Simulation summary

compound & system & method & remark & free energy of activation ΔG_act (25 °C, max. rise from reactants or any prior minimum) [kJ/mol] \\
\hline
the aqueous cleavage of the Si-Br bond of SiH(SiH3)2-Br (a cluster model of silicon after a halogen's etch) by water & 3 further explicit waters, in pure water, an alternative to the lowest path found, direct path with no adduct & PBE0-D3(BJ)/SMD//B3LYP-D4 & this method missed its lab check; rough, as a constrained structure stands in for a saddle & 26.1 \\